## tetragonal intermetallic RbMgBi (P4/nmm), -1.5% (110) biaxial strain
TPSS results
theoretical VBM–CBM gap: 0.52 eV